{"formula": "(2×2) phase of fcc-site O on Ir(111) at 1/4 ML coverage", "case": "surface Ir atom (bonded to H and 9 Ir, and to C of the adsorbate; 1.2 Å below the adsorbate-free surface's top heavy atom) beside intact adsorbed CH2, coverage 0.98 per nm²", "xc": "r2SCAN ΔSCF on r2SCAN+rVV10 geometries", "remark": "partly dissociated, with a bond stretched by over 18%; at best metastable, as a reacted form is lower", "core-level Ir 4f7/2 binding energy (from the Fermi level, calibrated to one measured line) [eV]": 60.56, "core-level Ir 4f7/2 binding-energy shift (relative to the substrate's own line) [eV]": -0.25, "initial-state part of the Ir 4f7/2 shift (relative to the substrate's own line) [eV]": -0.39, "final-state (screening) part of the Ir 4f7/2 shift (relative to the substrate's own line) [eV]": 0.14}